DFT results

Formula & Symmetry & Case & Theory & Result \\
\hline
NdNi2Ge2 & I4/mmm, No. 139 & - & HSE06 & net magnetization 1.01 Bohr magnetons per atom \\
ScPtIn2(001) & Cmcm, No. 63 & 15.1 Å thick film & HSE06 & mean density of states in a window of roughly ±0.2 eV centred on EF 0.339 states/eV per atom \\